Computed values

Formula & Space group & System & Theory & Remark & Result \\
\hline
wurtzite GaN & P6$_3$mc & Be$_{Ga}$-O$_{N}$ associate, charge 0, C3v symmetry, local vibrational mode: the highest of 4, 2-fold degenerate & DFT-r2SCAN & may lie within the host's longitudinal optical band & harm. freq. 755 cm⁻¹; harmonic mode frequency computed with fewer finite displacements for comparison across exchange-correlation functionals 757 cm⁻¹ \\
hexagonal SiC & P6$_3$mc & Te substituting for Si at the (0001) stacking fault, (4,1) in Zhdanov notation,, 4H stacking, Zhdanov indices ordered towards the Si face, total charge 0 e & r2SCAN (VASP) & not checked against measurements & stacking-fault segregation energy (site closest to the fault plane, bulk h-site reference, negative if favorable) -0.267 eV; E$_{seg}$ (lowest-energy site near the SF vs. bulk h site, negative = bound) -0.305 eV \\
β-Si$_3$N$_4$(0001) with surface densities of 6.0 nm⁻² for NH$_2$ and 6.0 nm⁻² for NH & - & band of the N-H stretch of weakly hydrogen-bonded NH bonded to Hf and Si (one mode per cell) at the reacting site after the step N-H* + Hf(NMe2)4 → N-Hf(NMe2)3* + HNMe2, A$_{cell}$ = 1.5 nm² & DFT-PBEsol & not checked against measurements; the product may have lower forms; rough, from few k-points & infrared band strength per cell, summed over the two in-plane axes 110 km/mol \\
a-In–Ga–Zn–O with cation ratio In:Ga:Zn = 1:1:2 & - & O atom (neighbours Ga at 1.82 Å (which has 3 O), Zn at 1.92 Å (4 O), In at 2.14 Å (6 O); 2.72 Å from the defect) at an O vacancy (charge +1; the missing O was bonded to 1 Ga and 3 Zn; nearest metals Ga at 1.6 Å, Zn at 2.0 Å, Zn at 2.1 Å, Zn at 2.3 Å and Zn at 3.3 Å) & HSE06 on r2SCAN geometries & not checked against measurements; a learned potential made the glass; this form is never the stable one in HSE06 & ¹⁷O a$_{iso}$ -38.4 MHz; principal ¹⁷O hyperfine coupling constant of smallest magnitude -26.4 MHz; ¹⁷O HFC tensor principal value of intermediate magnitude -26.6 MHz; ¹⁷O hyperfine tensor eigenvalue of greatest magnitude -62.2 MHz \\
Ta(HF)(NH)F* on the N-terminated ε-TaN(10$\bar{1}$1) surface & - & - & r2SCAN+rVV10//rev-vdW-DF2 & the same calculation in rev-vdW-DF2 missed its lab check & E$_f$ (vs. Ta(s), HF(g), NH$_3$(g), H$_2$(g)) -4.04 eV \\
4H-SiC (P63mc) with Sb on 6.25% of the C sites (3.0×10²¹ cm⁻³) & - & periodic array of neutral dopants, site beside 4 Si (hexagonal), at the undoped r2SCAN lattice, site symmetry 3m, no spin-orbit coupling & LAK on r2SCAN geometries & not checked against measurements; another form is close in energy, and other methods may prefer it; the valence band edge is ill-defined & theoretical mean energy of the lowest majority-spin Sb p level in the gap (above the valence band edge) 0.060 eV; theoretical bottom of the lowest majority-spin Sb p level in the gap (above the valence band edge) -0.200 eV; theoretical top of the lowest majority-spin Sb p level in the gap (above the valence band edge) 0.340 eV; filling of the lowest majority-spin Sb p level in the gap 100 %; share on Sb of the lowest majority-spin Sb p level in the gap 37 % \\
α-quartz SiO2(0001) with 9.7 geminal silanols per nm² & - & etch step (*O)2SiF2 + HCl(g) + H2O(g) → (*O)SiClF2 + *OH + H2O(g) (HCl breaking the Si-O back bond, with H2O as the proton's relay), 1.44 nm² cell & r2SCAN+rVV10 & a lower adsorbed state, with the proton already passed, may exist; the saddle covers only a later part of the step & barrier ZPE correction (referenced to the adsorbed initial state) 0.09 eV \\
monolayer MoS2, with one top S in 16 missing & - & etch step HBr(g) → Br (on 1 Mo) + H (on 2 Mo) (HBr splitting its H-Br bond, starting over Mo and S), A = 1.40 nm² per surface cell & rev-vdW-DF2//r2SCAN+rVV10 & not checked against measurements & forward activation barrier starting from the adsorbed reactant 0.48 eV; transition state energy with respect to the separated reactants 0.23 eV; reverse activation energy 0.46 eV; overall activation barrier (maximum energy increase from any state to a subsequent one) 0.48 eV \\
BF$_3$ adsorbed on the Rh(211) surface & - & - & optB88-vdW//rev-vdW-DF2 & the same calculation in rev-vdW-DF2 missed its lab check & adsorption energy E$_{ads}$ (negative = bound) -0.33 eV; ΔE$_f$ (vs. HF(g), BH$_3$(g), H$_2$(g)) -4.56 eV \\
amorphous Ga2O3 & - & O atom (bonded to 3 Ga at 1.80 to 1.98 Å), defect-free, quenched sample 3 & LAK on r2SCAN geometries & such values missed their lab check; a learned potential made the glass & ¹⁷O C_Q 4.51 MHz \\
hydroxylated monoclinic ZrO2(-111), with 4.5 bridging OH per nm² & - & reaction O-H* + Hf(NMe2)4 → O-Hf(NMe2)3* + HNMe2 (Hf(NMe2)4 = tetrakis(dimethylamido)hafnium) at a full inhibitor layer of trimethoxy(propyl)silane (bound by Si(nPr)(OMe)3 + H* → SiC5H13O2* + CH4O; 2.3 per nm²), less one molecule per cell,, 1.33 nm² cell, gas at 10 Pa & transition-state theory on rev-vdW-DF2//r2SCAN+rVV10 & not checked against measurements; with estimated vibrations & base-10 logarithm of the per-site net rate in s⁻¹ at 150 °C, assuming no competing reactions 4.1; base-10 logarithm of the per-site net rate in s⁻¹ at 250 °C, assuming no competing reactions 4.0; base-10 logarithm of the per-site net rate in s⁻¹ at 350 °C, assuming no competing reactions 2.6 \\
splitting of surface-bound SiF$_2$ into surface-bound SiF and one fluorine adatom on the nickel/silicon-terminated (010) face of NiSi (b the shortest axis, c the longest) & - & - & harmonic transition-state theory on RPBE//rev-vdW-DF2 & - & lg(k$_{fwd}$/s⁻¹) at 200 °C 9.2; lg(k$_{fwd}$/s⁻¹) at 300 °C 9.7; lg(k$_{fwd}$/s⁻¹) at 400 °C 10.1; log10 of the backward rate constant in site⁻¹ s⁻¹ at 300 °C and unit coverages 6.4; reactive sticking coefficient at 300 °C (log10) 0.0 \\
gaseous Se(vinyl)Cl & - & name: chloro(vinyl)selenium & ωB97M-V//ωB97X-D3(BJ) & not checked against measurements & ionisation energy (vertical) 8.64 eV; adiabatic IP 8.55 eV; vertical EA 0.20 eV; electron affinity E(optimized neutral) − E(optimized anion) 1.64 eV \\
bare (110) face of tungsten & - & MoCl5 adsorbed on a full inhibitor layer of trichloro(propyl)silane (bound by Si(nPr)Cl3 → SiC3H7* + 3 Cl*; 1.3 per nm²), less one molecule per cell,, slab cell with a surface area of 1.48 nm² & rev-vdW-DF2//r2SCAN+rVV10 & not checked against measurements; the inhibitors move aside, over an unknown barrier & E$_{ads}$ of the molecule (negative = bound) -6.16 eV \\
TiO$_2$ (anatase, (101) surface, no adsorbates) & - & ordered monolayer of the thiol C12H23F3S (R-SH → RS* + H*, R = 12,12,12-trifluorododecyl, H* on a surface anion), 2-molecule cell, 3.45 molecules/nm² & rev-vdW-DF2 & this kind of calculation missed its lab check; protons moved, so the layer isn't quite the equation's product & height of the monolayer's topmost atom above that of the uncoated surface, excluding hydrogen atoms 12.8 Å \\
wurtzite AlN & P63mc & interstitial W, neutral, averaged over directions & r2SCAN + T-matrix and Boltzmann transport & this method missed its lab check & critical defect concentration for a 10% drop in κ$_L$ at 300 K 1.6e+18 cm^-3; critical defect concentration for a 50% drop in κ$_L$ at 300 K 2.1e+19 cm^-3 \\
hydrogen interstitial defect in a-In-Ga-O, In/Ga = 1/1 & - & 180-atom model no. 8 & HSE06 + transition-state theory with r2SCAN prefactors & a learned potential made the glass; the activation energy is too high, to judge by measurements & activation energy for defect diffusion (charge +1, 100–400 °C) 1.55 eV; log10 of the diffusion prefactor in cm²/s (charge +1, 100 to 400 °C) -0.5 \\
amorphous HfO2 with 6.7 OH per nm² & - & reaction EtI → I* + C2H5* (EtI = iodoethane), 1.19 nm² cell, gas at 10 Pa & transition-state theory on rev-vdW-DF2//r2SCAN+rVV10 & this method missed its lab check on sticking probabilities; one patch of a glass that a learned potential made; the product can fall back, so it assumes a further step that takes 1 s; with estimated vibrations & base-10 logarithm of the per-site net rate in s⁻¹ at 150 °C, assuming no competing reactions -5.0; base-10 logarithm of the per-site net rate in s⁻¹ at 250 °C, assuming no competing reactions -4.0; base-10 logarithm of the per-site net rate in s⁻¹ at 350 °C, assuming no competing reactions -3.9; base-10 logarithm of the per-site net rate in s⁻¹ at 450 °C, assuming no competing reactions -5.0 \\
dipolar dissociation (DD) channel e⁻ + Si(SiH$_3$)F$_3$ → F⁻ + [Si(SiH$_3$)F$_2$]⁺ + e⁻ (gas phase) & - & - & CCSD(T)//ωB97X-D3(BJ) & not checked against measurements & minimum energy thermochemically required for the reaction at 0 K 11.00 eV \\
cubic TiN (titanium nitride) & Fm$\bar{3}$m & random substitution of nitrogen by oxygen, 2.9 defects per 100 lattice sites, i.e. 6% of the N sublattice & r2SCAN on PBEsol geometries & - & approximate relative contribution of titanium to the PDOS at E$_F$ 89 %; approximate relative contribution of nitrogen to the PDOS at E$_F$ 10 %; approximate relative contribution of oxygen to the PDOS at E$_F$ 1 % \\
gas-phase dissociation Ta(NtBu)(NH2)⁻ → Ta(NtBu) + NH2⁻ & - & - & ωB97M-V//ωB97X-D3(BJ) & not checked against measurements & energy of dissociation at 0 K 4.22 eV \\
gas-phase reaction PF3 → PF2 + F & - & - & PBE0-D3(BJ) & - & bond dissociation enthalpy, ΔH_298 527.4 kJ mol⁻¹; ΔS$_{rxn}$ at 298 K and 1 bar 148 J/(mol K) \\
CO on O/Ru(0001) at an O precoverage of 11.8 atoms/nm² & - & lateral cell area: 1.02 nm² & rev-vdW-DF2 & this method missed its lab check on clean surfaces & adsorption energy E$_{ads}$ (negative = bound) -1.65 eV; adsorption energy relative to that on the clean surface (positive = destabilized) 0.38 eV \\
gaseous SnO(OH)2 & - & name: dihydroxooxotin & ωB97X-D3(BJ) & - & minimum Sn–O distance between central atom and ligand 1.815 Å; longest centre–ligand distance r$_{max}$(Sn–O) 1.947 Å; O-Sn-O bond angle (min.) 98 °; largest O–Sn–O bond angle 133 ° \\